crystal & symmetry & system & functional & remark & result \\
\hline
bixbyite In2O3 & Ia-3 & K on In's site, S6-symmetric In site, charge -2 & r²SCAN & rough, as an atom is too loosely held to be harmonic & minimum principal value of the onsite force-constant tensor Φii of the potassium atom 3.3 eV/Å²; middle eigenvalue of the on-site force-constant matrix of K 9.2 eV/Å²; maximum principal value of the onsite force-constant tensor Φii of the potassium atom 9.2 eV/Å² \\
magnesia & #225 & K at the Mg position, charge state -1 & r²SCAN & - & on-site IFC of K (isotropic) 15.1 eV/Å² \\